{"formula": "alpha-Ge₃N₄", "case": "substitutional manganese impurity at the germanium site (Mn_Ge) (site 2 of 2), substitution level 1/12", "xc": "LDA", "total spin magnetic moment of the cell [Bohr magnetons]": 3, "maximum local spin moment [Bohr magnetons]": 2.752}
{"formula": "TaAs₂ (001) surface", "sg": "#139", "case": "slab thickness = 8.5 Å", "xc": "PET-OMat-S (machine-learned potential)", "surface energy [J/m^2]": 0.32}
{"formula": "SiC", "sg": "#156", "case": "substitutional rhenium impurity at the silicon site (Re_Si) (site 1 of 5), substitution level 1/20", "xc": "SCAN+rVV10", "total spin magnetic moment of the cell [Bohr magnetons]": 1.068, "maximum local spin moment [Bohr magnetons]": 0.797}
{"formula": "Hf₄RhAu", "sg": "#123", "case": "substitutional yttrium impurity at the hafnium site (Y_Hf) (13-fold site), substitution level 1/16", "xc": "PET-OMat-S (machine-learned potential)", "energy of substitution [eV]": 0.85}